| Crystal | Space group | System | measured | Method | Calculated band-gap energy [eV] |
|---|---|---|---|---|---|
| monoclinic InGa₃O₆ | Cm | lattice fixed to that of InAl₃O₆ | (In0.25Ga0.75)2O3 (alloy): band gap 4.55 eV (PLD film) | PBEsol | 2.2 |
| Sn₂SSe | - | 2D form | - | PBE | 1.0 |